Calculated properties

- glassy Ga2O3, metal with the most spin at interstitial H (charge 0; with a neutral H atom or a hole on O): LAK on r2SCAN geometries (remark: not checked against measurements; a learned potential made the glass; the isotropic part lacks core polarization; such forms are almost never the stable ones; some sites aren't minima in HSE06; some sites ionize in HSE06) isotropic ⁶⁹Ga hyperfine coupling (mean over 7 sites where that is Ga) -66.0 MHz, isotropic ⁶⁹Ga hyperfine coupling (lowest of 7 sites where that is Ga) -216 MHz, isotropic ⁶⁹Ga hyperfine coupling (highest of 7 sites where that is Ga) 122 MHz, scatter (1σ) of the isotropic ⁶⁹Ga hyperfine coupling (over 7 sites where that is Ga) 122 MHz
- a-InGaZnO4 cooled at a rate of 3 × 10¹² K/s, Ga atom (neighbours O at 1.84, 1.89 and 1.89 Å; nearest metal Zn at 2.95 Å; 1.84 Å from the defect) with the most spin in its sphere at an O vacancy (charge +1; the missing O was bonded to 1 Ga and 2 Zn; nearest metals Ga at 1.8 Å, Zn at 2.1 Å, Zn at 2.1 Å, Zn at 3.2 Å and Zn at 3.5 Å): r2SCAN (remark: not checked against measurements; a learned potential made the glass; this method's Ga and In couplings were 30 to 70% too small in two measured radicals; the isotropic part lacks core polarization; this form is never the stable one in HSE06) isotropic ⁶⁹Ga hyperfine coupling 2212 MHz, principal ⁶⁹Ga hyperfine value (smallest in size) 2139 MHz, principal ⁶⁹Ga hyperfine value (middle in size) 2139 MHz, principal ⁶⁹Ga hyperfine value (largest in size) 2360 MHz
- amorphous Ga-Zn oxide (Ga:Zn = 1:1), Ga atom (neighbours O at 1.85, 1.85 and 1.85 Å; nearest metal Ga at 2.80 Å; 1.7 Å from the defect) with the most spin in its sphere at an O vacancy (charge +1; the missing O was bonded to 2 Ga and 2 Zn; nearest metals Ga at 1.7 Å, Zn at 2.0 Å, Ga at 2.5 Å, Zn at 2.7 Å and Zn at 2.9 Å): r2SCAN (remark: not checked against measurements; a learned potential made the glass; this method's Ga and In couplings were 30 to 70% too small in two measured radicals; the isotropic part lacks core polarization; this form is never the stable one in HSE06) isotropic ⁶⁹Ga hyperfine coupling 1850 MHz, principal ⁶⁹Ga hyperfine value (smallest in size) 1783 MHz, principal ⁶⁹Ga hyperfine value (middle in size) 1785 MHz, principal ⁶⁹Ga hyperfine value (largest in size) 1983 MHz
- a-In-Ga-O (cation ratio In:Ga = 1:5), Ga atom (neighbours O at 1.81, 1.85, 1.85 and 1.94 Å; H at 2.18 Å; nearest metal Ga at 2.73 Å; 2.18 Å from the defect) at interstitial H (charge 0; as H on metal; nearest metals Ga at 2.2 Å, Ga at 2.9 Å, In at 3.1 Å, Ga at 3.3 Å and Ga at 3.3 Å): LAK on r2SCAN geometries (remark: a learned potential made the glass; the structure isn't a minimum in HSE06; the isotropic part lacks core polarization; this form is never the stable one in HSE06) isotropic ⁶⁹Ga hyperfine coupling -138 MHz, principal ⁶⁹Ga hyperfine value (smallest in size) -123 MHz, principal ⁶⁹Ga hyperfine value (middle in size) -143 MHz, principal ⁶⁹Ga hyperfine value (largest in size) -148 MHz